ZrGeSb in P4/nmm, r2SCAN structure
functional: HSE06 + Boltzmann transport with a constant mean free path
remark: not checked against measurements
orbital magnetoresistance with the field perpendicular to the current (three-axis average, field × mean free path = 100 T nm): 1.3 %
orbital magnetoresistance with the field perpendicular to the current (three-axis average, field × mean free path = 1000 T nm): 42 %
longitudinal orbital magnetoresistance Δρ/ρ at Bℓ = 100 T nm, averaged over three axes: 0.61 %
longitudinal orbital magnetoresistance Δρ/ρ at Bℓ = 1000 T nm, averaged over three axes: 15 %

B2 ScIr in Pm-3m, r2SCAN structure
functional: LAK + Boltzmann transport with a constant mean free path
remark: not checked against measurements
orbital magnetoresistance with the field perpendicular to the current (three-axis average, field × mean free path = 100 T nm): 5.3 %
orbital magnetoresistance with the field perpendicular to the current (three-axis average, field × mean free path = 1000 T nm): 120 %
longitudinal orbital magnetoresistance Δρ/ρ at Bℓ = 100 T nm, averaged over three axes: 0.41 %
longitudinal orbital magnetoresistance Δρ/ρ at Bℓ = 1000 T nm, averaged over three axes: 2.7 %

Laves phase Mg2Cu3Si, r2SCAN-relaxed structure
functional: LAK + Boltzmann transport with a constant mean free path
remark: not checked against measurements
orbital magnetoresistance with the field perpendicular to the current (three-axis average, field × mean free path = 100 T nm): 2.0 %
orbital magnetoresistance with the field perpendicular to the current (three-axis average, field × mean free path = 1000 T nm): 47 %
longitudinal orbital magnetoresistance Δρ/ρ at Bℓ = 100 T nm, averaged over three axes: 0.73 %
longitudinal orbital magnetoresistance Δρ/ρ at Bℓ = 1000 T nm, averaged over three axes: 18 %

YCu4Al8 in I4/mmm, no. 139, r2SCAN-relaxed structure
functional: PBEsol + Boltzmann transport with a constant mean free path
remark: not checked against measurements
orbital magnetoresistance with the field perpendicular to the current (three-axis average, field × mean free path = 100 T nm): 3.6 %
orbital magnetoresistance with the field perpendicular to the current (three-axis average, field × mean free path = 1000 T nm): 84 %
longitudinal orbital magnetoresistance Δρ/ρ at Bℓ = 100 T nm, averaged over three axes: 1.7 %
longitudinal orbital magnetoresistance Δρ/ρ at Bℓ = 1000 T nm, averaged over three axes: 24 %

Y3Rh3Ga8 in Immm, r2SCAN structure, axes a < b < c
functional: LAK + Boltzmann transport with a constant mean free path
remark: not checked against measurements
orbital magnetoresistance with the field perpendicular to the current (three-axis average, field × mean free path = 100 T nm): 4.2 %
orbital magnetoresistance with the field perpendicular to the current (three-axis average, field × mean free path = 1000 T nm): 90 %
longitudinal orbital magnetoresistance Δρ/ρ at Bℓ = 100 T nm, averaged over three axes: 2.1 %
longitudinal orbital magnetoresistance Δρ/ρ at Bℓ = 1000 T nm, averaged over three axes: 28 %

Mg2Tl in P-62m, no. 189, r2SCAN-relaxed structure
functional: r²SCAN with spin–orbit coupling + Boltzmann transport with a constant mean free path
remark: not checked against measurements
orbital magnetoresistance with the field perpendicular to the current (three-axis average, field × mean free path = 100 T nm): 2.1 %
orbital magnetoresistance with the field perpendicular to the current (three-axis average, field × mean free path = 1000 T nm): 50 %
longitudinal orbital magnetoresistance Δρ/ρ at Bℓ = 100 T nm, averaged over three axes: 0.64 %
longitudinal orbital magnetoresistance Δρ/ρ at Bℓ = 1000 T nm, averaged over three axes: 14 %

Lu4B3C4 in P-1, r2SCAN structure, axes a < b < c
functional: r²SCAN with spin–orbit coupling + Boltzmann transport with a constant mean free path
remark: not checked against measurements
orbital magnetoresistance with the field perpendicular to the current (three-axis average, field × mean free path = 100 T nm): 1.2 %
orbital magnetoresistance with the field perpendicular to the current (three-axis average, field × mean free path = 1000 T nm): 42 %
longitudinal orbital magnetoresistance Δρ/ρ at Bℓ = 100 T nm, averaged over three axes: 0.59 %
longitudinal orbital magnetoresistance Δρ/ρ at Bℓ = 1000 T nm, averaged over three axes: 18 %

ScRuSi in Pnma, no. 62, r2SCAN cell and atomic positions, with c > a > b
functional: PBEsol + Boltzmann transport with a constant mean free path
remark: not checked against measurements
orbital magnetoresistance with the field perpendicular to the current (three-axis average, field × mean free path = 100 T nm): 1.4 %
orbital magnetoresistance with the field perpendicular to the current (three-axis average, field × mean free path = 1000 T nm): 42 %
longitudinal orbital magnetoresistance Δρ/ρ at Bℓ = 100 T nm, averaged over three axes: 0.81 %
longitudinal orbital magnetoresistance Δρ/ρ at Bℓ = 1000 T nm, averaged over three axes: 19 %

BaNi2Si2 in Cmcm, no. 63, r2SCAN cell and atomic positions, with c > a > b
functional: LAK + Boltzmann transport with a constant mean free path
remark: not checked against measurements
orbital magnetoresistance with the field perpendicular to the current (three-axis average, field × mean free path = 100 T nm): 1.1 %
orbital magnetoresistance with the field perpendicular to the current (three-axis average, field × mean free path = 1000 T nm): 18 %
longitudinal orbital magnetoresistance Δρ/ρ at Bℓ = 100 T nm, averaged over three axes: 0.53 %
longitudinal orbital magnetoresistance Δρ/ρ at Bℓ = 1000 T nm, averaged over three axes: 6.6 %

NiAs-type PtPb, r2SCAN-relaxed structure
functional: r²SCAN with spin–orbit coupling + Boltzmann transport with a constant mean free path
remark: not checked against measurements
orbital magnetoresistance with the field perpendicular to the current (three-axis average, field × mean free path = 100 T nm): 0.94 %
orbital magnetoresistance with the field perpendicular to the current (three-axis average, field × mean free path = 1000 T nm): 34 %
longitudinal orbital magnetoresistance Δρ/ρ at Bℓ = 100 T nm, averaged over three axes: 0.36 %
longitudinal orbital magnetoresistance Δρ/ρ at Bℓ = 1000 T nm, averaged over three axes: 13 %

Y4RuCd in F-43m, no. 216, r2SCAN-relaxed structure
functional: r²SCAN + Boltzmann transport with a constant mean free path
remark: not checked against measurements
orbital magnetoresistance with the field perpendicular to the current (three-axis average, field × mean free path = 100 T nm): 7.4 %
orbital magnetoresistance with the field perpendicular to the current (three-axis average, field × mean free path = 1000 T nm): 180 %
longitudinal orbital magnetoresistance Δρ/ρ at Bℓ = 100 T nm, averaged over three axes: 3.2 %
longitudinal orbital magnetoresistance Δρ/ρ at Bℓ = 1000 T nm, averaged over three axes: 29 %

beta-MgAgSb in P4/nmm, no. 129, r2SCAN-relaxed structure
functional: PBEsol + Boltzmann transport with a constant mean free path
remark: not checked against measurements
orbital magnetoresistance with the field perpendicular to the current (three-axis average, field × mean free path = 100 T nm): 1.5 %
orbital magnetoresistance with the field perpendicular to the current (three-axis average, field × mean free path = 1000 T nm): 61 %
longitudinal orbital magnetoresistance Δρ/ρ at Bℓ = 100 T nm, averaged over three axes: 0.31 %
longitudinal orbital magnetoresistance Δρ/ρ at Bℓ = 1000 T nm, averaged over three axes: 6.1 %

NbPSe in Immm, no. 71, r2SCAN-relaxed structure, a < b < c
functional: LAK + Boltzmann transport with a constant mean free path
remark: not checked against measurements
orbital magnetoresistance with the field perpendicular to the current (three-axis average, field × mean free path = 100 T nm): 1.7 %
orbital magnetoresistance with the field perpendicular to the current (three-axis average, field × mean free path = 1000 T nm): 53 %
longitudinal orbital magnetoresistance Δρ/ρ at Bℓ = 100 T nm, averaged over three axes: 0.28 %
longitudinal orbital magnetoresistance Δρ/ρ at Bℓ = 1000 T nm, averaged over three axes: 6.8 %

CsRu2As2 in I4/mmm, no. 139, r2SCAN-relaxed structure
functional: r²SCAN + Boltzmann transport with a constant mean free path
remark: not checked against measurements
orbital magnetoresistance with the field perpendicular to the current (three-axis average, field × mean free path = 100 T nm): 1.3 %
orbital magnetoresistance with the field perpendicular to the current (three-axis average, field × mean free path = 1000 T nm): 26 %
longitudinal orbital magnetoresistance Δρ/ρ at Bℓ = 100 T nm, averaged over three axes: 0.22 %
longitudinal orbital magnetoresistance Δρ/ρ at Bℓ = 1000 T nm, averaged over three axes: 2.2 %

Y2Zn17 in R-3m, no. 166, r2SCAN-relaxed structure
functional: r²SCAN + Boltzmann transport with a constant mean free path
remark: not checked against measurements
orbital magnetoresistance with the field perpendicular to the current (three-axis average, field × mean free path = 100 T nm): 4.5 %
orbital magnetoresistance with the field perpendicular to the current (three-axis average, field × mean free path = 1000 T nm): 97 %
longitudinal orbital magnetoresistance Δρ/ρ at Bℓ = 100 T nm, averaged over three axes: 2.5 %
longitudinal orbital magnetoresistance Δρ/ρ at Bℓ = 1000 T nm, averaged over three axes: 31 %

La2Ni5B4 in C2/m, no. 12, crystal structure from r²SCAN, cell edges b, c, a in order of increasing length
functional: HSE06 + Boltzmann transport with a constant mean free path
remark: not checked against measurements
orbital magnetoresistance with the field perpendicular to the current (three-axis average, field × mean free path = 100 T nm): 0.99 %
orbital magnetoresistance with the field perpendicular to the current (three-axis average, field × mean free path = 1000 T nm): 38 %
longitudinal orbital magnetoresistance Δρ/ρ at Bℓ = 100 T nm, averaged over three axes: 0.42 %
longitudinal orbital magnetoresistance Δρ/ρ at Bℓ = 1000 T nm, averaged over three axes: 15 %

Ti2Ga3 in P4/m, r2SCAN structure
functional: LAK + Boltzmann transport with a constant mean free path
remark: not checked against measurements
orbital magnetoresistance with the field perpendicular to the current (three-axis average, field × mean free path = 100 T nm): 1.9 %
orbital magnetoresistance with the field perpendicular to the current (three-axis average, field × mean free path = 1000 T nm): 55 %
longitudinal orbital magnetoresistance Δρ/ρ at Bℓ = 100 T nm, averaged over three axes: 0.70 %
longitudinal orbital magnetoresistance Δρ/ρ at Bℓ = 1000 T nm, averaged over three axes: 18 %

CsCl-type YTl in Pm-3m, r2SCAN structure
functional: LAK + Boltzmann transport with a constant mean free path
remark: not checked against measurements
orbital magnetoresistance with the field perpendicular to the current (three-axis average, field × mean free path = 100 T nm): 0.68 %
orbital magnetoresistance with the field perpendicular to the current (three-axis average, field × mean free path = 1000 T nm): 38 %
longitudinal orbital magnetoresistance Δρ/ρ at Bℓ = 100 T nm, averaged over three axes: 0.39 %
longitudinal orbital magnetoresistance Δρ/ρ at Bℓ = 1000 T nm, averaged over three axes: 17 %

Ni2In3 in P-3m1, no. 164, r2SCAN-relaxed structure
functional: LAK + Boltzmann transport with a constant mean free path
remark: not checked against measurements
orbital magnetoresistance with the field perpendicular to the current (three-axis average, field × mean free path = 100 T nm): 0.97 %
orbital magnetoresistance with the field perpendicular to the current (three-axis average, field × mean free path = 1000 T nm): 28 %
longitudinal orbital magnetoresistance Δρ/ρ at Bℓ = 100 T nm, averaged over three axes: 0.46 %
longitudinal orbital magnetoresistance Δρ/ρ at Bℓ = 1000 T nm, averaged over three axes: 7.8 %

Zr5CuSn3 in P63/mcm, no. 193, r2SCAN-relaxed structure
functional: LAK + Boltzmann transport with a constant mean free path
remark: not checked against measurements
orbital magnetoresistance with the field perpendicular to the current (three-axis average, field × mean free path = 100 T nm): 3.8 %
orbital magnetoresistance with the field perpendicular to the current (three-axis average, field × mean free path = 1000 T nm): 64 %
longitudinal orbital magnetoresistance Δρ/ρ at Bℓ = 100 T nm, averaged over three axes: 1.8 %
longitudinal orbital magnetoresistance Δρ/ρ at Bℓ = 1000 T nm, averaged over three axes: 25 %

MgNi6Ge6 in P6/mmm, no. 191, r2SCAN-relaxed structure
functional: HSE06 + Boltzmann transport with a constant mean free path
remark: not checked against measurements
orbital magnetoresistance with the field perpendicular to the current (three-axis average, field × mean free path = 100 T nm): 3.1 %
orbital magnetoresistance with the field perpendicular to the current (three-axis average, field × mean free path = 1000 T nm): 73 %
longitudinal orbital magnetoresistance Δρ/ρ at Bℓ = 100 T nm, averaged over three axes: 1.6 %
longitudinal orbital magnetoresistance Δρ/ρ at Bℓ = 1000 T nm, averaged over three axes: 26 %

Lu5Ge3C in P63/mcm, no. 193, r2SCAN-relaxed structure
functional: HSE06 + Boltzmann transport with a constant mean free path
remark: not checked against measurements
orbital magnetoresistance with the field perpendicular to the current (three-axis average, field × mean free path = 100 T nm): 3.1 %
orbital magnetoresistance with the field perpendicular to the current (three-axis average, field × mean free path = 1000 T nm): 75 %
longitudinal orbital magnetoresistance Δρ/ρ at Bℓ = 100 T nm, averaged over three axes: 1.6 %
longitudinal orbital magnetoresistance Δρ/ρ at Bℓ = 1000 T nm, averaged over three axes: 24 %

SrCd2 in Imma, no. 74, r2SCAN-relaxed structure, a < b < c
functional: r²SCAN + Boltzmann transport with a constant mean free path
remark: not checked against measurements
orbital magnetoresistance with the field perpendicular to the current (three-axis average, field × mean free path = 100 T nm): 3.3 %
orbital magnetoresistance with the field perpendicular to the current (three-axis average, field × mean free path = 1000 T nm): 74 %
longitudinal orbital magnetoresistance Δρ/ρ at Bℓ = 100 T nm, averaged over three axes: 1.8 %
longitudinal orbital magnetoresistance Δρ/ρ at Bℓ = 1000 T nm, averaged over three axes: 28 %

rocksalt LaTe in Fm-3m, no. 225, r2SCAN-relaxed structure
functional: HSE06 + Boltzmann transport with a constant mean free path
remark: not checked against measurements; without dispersion, so weakly bound layers or chains may lie too far apart
orbital magnetoresistance with the field perpendicular to the current (three-axis average, field × mean free path = 100 T nm): 0.69 %
orbital magnetoresistance with the field perpendicular to the current (three-axis average, field × mean free path = 1000 T nm): 12 %
longitudinal orbital magnetoresistance Δρ/ρ at Bℓ = 100 T nm, averaged over three axes: 0.42 %
longitudinal orbital magnetoresistance Δρ/ρ at Bℓ = 1000 T nm, averaged over three axes: 2.7 %

PbTaS2 in P63/mmc, no. 194, r2SCAN-relaxed structure
functional: PBEsol + Boltzmann transport with a constant mean free path
remark: not checked against measurements
orbital magnetoresistance with the field perpendicular to the current (three-axis average, field × mean free path = 100 T nm): 0.97 %
orbital magnetoresistance with the field perpendicular to the current (three-axis average, field × mean free path = 1000 T nm): 20 %
longitudinal orbital magnetoresistance Δρ/ρ at Bℓ = 100 T nm, averaged over three axes: 0.44 %
longitudinal orbital magnetoresistance Δρ/ρ at Bℓ = 1000 T nm, averaged over three axes: 5.6 %

Zr5Al4 in P63/mcm, no. 193, r2SCAN-relaxed structure
functional: PBEsol + Boltzmann transport with a constant mean free path
remark: not checked against measurements
orbital magnetoresistance with the field perpendicular to the current (three-axis average, field × mean free path = 100 T nm): 3.4 %
orbital magnetoresistance with the field perpendicular to the current (three-axis average, field × mean free path = 1000 T nm): 52 %
longitudinal orbital magnetoresistance Δρ/ρ at Bℓ = 100 T nm, averaged over three axes: 1.5 %
longitudinal orbital magnetoresistance Δρ/ρ at Bℓ = 1000 T nm, averaged over three axes: 19 %

Ag3O in P-31m, r2SCAN structure
functional: LAK + Boltzmann transport with a constant mean free path
remark: not checked against measurements; it has a gap, or nearly one, in some functional, so may be no metal
orbital magnetoresistance with the field perpendicular to the current (three-axis average, field × mean free path = 100 T nm): 2.0 %
orbital magnetoresistance with the field perpendicular to the current (three-axis average, field × mean free path = 1000 T nm): 140 %
longitudinal orbital magnetoresistance Δρ/ρ at Bℓ = 100 T nm, averaged over three axes: 0.58 %
longitudinal orbital magnetoresistance Δρ/ρ at Bℓ = 1000 T nm, averaged over three axes: 22 %

FeAl6 in Cmcm, no. 63, r2SCAN cell and atomic positions, with c > a > b
functional: HSE06 + Boltzmann transport with a constant mean free path
remark: not checked against measurements
orbital magnetoresistance with the field perpendicular to the current (three-axis average, field × mean free path = 100 T nm): 2.9 %
orbital magnetoresistance with the field perpendicular to the current (three-axis average, field × mean free path = 1000 T nm): 77 %
longitudinal orbital magnetoresistance Δρ/ρ at Bℓ = 100 T nm, averaged over three axes: 1.6 %
longitudinal orbital magnetoresistance Δρ/ρ at Bℓ = 1000 T nm, averaged over three axes: 20 %

Fe3C-type Pd3Si, r2SCAN-optimized geometry with lattice parameters c < a < b
functional: r²SCAN with spin–orbit coupling + Boltzmann transport with a constant mean free path
remark: not checked against measurements
orbital magnetoresistance with the field perpendicular to the current (three-axis average, field × mean free path = 100 T nm): 3.2 %
orbital magnetoresistance with the field perpendicular to the current (three-axis average, field × mean free path = 1000 T nm): 87 %
longitudinal orbital magnetoresistance Δρ/ρ at Bℓ = 100 T nm, averaged over three axes: 1.6 %
longitudinal orbital magnetoresistance Δρ/ρ at Bℓ = 1000 T nm, averaged over three axes: 26 %

skutterudite NiP3, r2SCAN-relaxed structure
functional: r²SCAN + Boltzmann transport with a constant mean free path
remark: not checked against measurements
orbital magnetoresistance with the field perpendicular to the current (three-axis average, field × mean free path = 100 T nm): 3.3 %
orbital magnetoresistance with the field perpendicular to the current (three-axis average, field × mean free path = 1000 T nm): 75 %
longitudinal orbital magnetoresistance Δρ/ρ at Bℓ = 100 T nm, averaged over three axes: 1.4 %
longitudinal orbital magnetoresistance Δρ/ρ at Bℓ = 1000 T nm, averaged over three axes: 25 %

C15b Laves phase MgCu4Sn, r2SCAN-relaxed structure
functional: r²SCAN with spin–orbit coupling + Boltzmann transport with a constant mean free path
remark: not checked against measurements
orbital magnetoresistance with the field perpendicular to the current (three-axis average, field × mean free path = 100 T nm): 1.3 %
orbital magnetoresistance with the field perpendicular to the current (three-axis average, field × mean free path = 1000 T nm): 61 %
longitudinal orbital magnetoresistance Δρ/ρ at Bℓ = 100 T nm, averaged over three axes: 0.41 %
longitudinal orbital magnetoresistance Δρ/ρ at Bℓ = 1000 T nm, averaged over three axes: 11 %

D022-TiGa3, r2SCAN-relaxed structure
functional: r²SCAN with spin–orbit coupling + Boltzmann transport with a constant mean free path
remark: not checked against measurements
orbital magnetoresistance with the field perpendicular to the current (three-axis average, field × mean free path = 100 T nm): 0.52 %
orbital magnetoresistance with the field perpendicular to the current (three-axis average, field × mean free path = 1000 T nm): 22 %
longitudinal orbital magnetoresistance Δρ/ρ at Bℓ = 100 T nm, averaged over three axes: 0.23 %
longitudinal orbital magnetoresistance Δρ/ρ at Bℓ = 1000 T nm, averaged over three axes: 9.0 %